Calculated properties

| Formula | Case | Functional | Result |
|---|---|---|---|
| rocksalt-structured GaN with 6.25% of its cation sites taken by Mg and 2.08% by W | stress-free, one quasi-random Ga44Mg3WN48 cell | r²SCAN+rVV10 | CN_eff(Ga) 5.9; mean bond length around Ga 2.105 Å; CN_eff(Mg) 6.0; mean bond length around Mg 2.175 Å; CN_eff(W) 5.3; mean bond length around W 1.999 Å |
| Be+Hf co-substituted GaN in the zinc blende structure (cation site fractions: Be 25%, Hf 25%) | stress-free, one quasi-random Ga24Be12Hf12N48 cell | r²SCAN+rVV10 | CN_eff(Ga) 4.0; mean bond length around Ga 1.953 Å; CN_eff(Hf) 4.0; mean bond length around Hf 2.035 Å; CN_eff(Be) 3.8; mean bond length around Be 1.810 Å |